DFT results

Al$_2$WSiON$_4$ (P3m1, #156) by r2SCAN+rVV10 => shear modulus G 80 GPa, elastic modulus 201 GPa
CoAl$_2$ (Fm-3m, #225) by PBEsol => shear modulus G 52 GPa, elastic modulus 138 GPa